Computed values

## Fe<sub>9</sub>Co<sub>2</sub>Pt (P4/mmm)
HSEsol results
density of electronic states g(E) within roughly 0.4 eV on either side of the Fermi level: 0.309 states/eV per atom
DOS spin polarization near E<sub>F</sub>: -29.09 %
largest single-site spin moment (m<sub>max</sub>): 3.153 μ_B

## InAlPSb (P2<sub>1</sub>/m), biaxially strained by +1% in the (001) plane
DFT-HSE06 results
V/N: 23 Å^3/atom

## Ac<sub>2</sub>SeTeF<sub>2</sub> (P-3m1)
DFT-HSE06 results
bulk modulus K: 75 GPa

## Ca<sub>2</sub>CoPt<sub>3</sub> (C2/m)
PET-OMat-S (machine-learned potential) results
enthalpy of formation: -0.7 eV/atom

## MnFe5Pt2 (Pmmm)
BLYP results
calculated band gap: 0.0 eV

## Mg3Cd2ZnTe6 (P3m1)
MACE-MPA-0+D3(BJ) (machine-learned potential) results
remark: without LO-TO splitting
highest optical phonon frequency at Γ: 269 1/cm

## LaCu<sub>3</sub>Al<sub>2</sub> (P6/mmm)
DFT-r2SCAN results
remark: doubtful
density of electronic states g(E) within roughly 0.2 eV on either side of the Fermi level: 0.421 states/eV per atom

## Li<sub>2</sub>Ga<sub>2</sub>SiS<sub>6</sub> (Cc)
r²SCAN+SOC results
calculated smallest valence-to-conduction band gap at the same k-point: 3.014 eV

## HfTaSnS6 (Cm)
OFR2 results
density of electronic states g(E) within roughly 0.2 eV on either side of the Fermi level: 0.241 states/eV per atom

## SrCr<sub>4</sub>Se<sub>8</sub> (R-3m), moments aligned ferromagnetically
DFT-r2SCAN results
V/N: 25 Å^3/atom

## W<sub>2</sub>Mo<sub>2</sub>SSe<sub>7</sub> (P3m1), biaxially strained by +0.5% in the (0001) plane
HSE06@PBE results
calculated smallest valence-to-conduction band gap at the same k-point: 1.141 eV

## HfRhPb (Pnma), +0.75% uniaxial strain along [100]
MACE-MPA-0 (machine-learned potential) results
strain energy: 0.258 meV per atom
σ (uniaxial, tension positive): 0.559 GPa

## Y5Ge2O12 (C2/m)
DFT-r2SCAN results
enthalpy of formation: -3.2 eV/atom

## CO2 (Pbcn)
DFT (LDA) results
enthalpy of formation: -1.4 eV/atom

## Sc<sub>3</sub>SnN<sub>2</sub> (P6<sub>3</sub>/mmc)
SevenNet-l3i5 (machine-learned potential) results
Hill-averaged shear modulus G<sub>H</sub>: 57.43 GPa
modulus of elasticity (Hill average): 150.3 GPa
elastic tensor component C<sub>11</sub>: 224.0 GPa
elastic tensor component C<sub>12</sub>: 106.0 GPa
elastic tensor component C<sub>13</sub>: 79.49 GPa
elastic tensor component C<sub>33</sub>: 203.9 GPa

## Cd<sub>4</sub>HgS<sub>4</sub>Te (Imm2)
Stillinger-Weber (force field) results
bulk modulus K: 58 GPa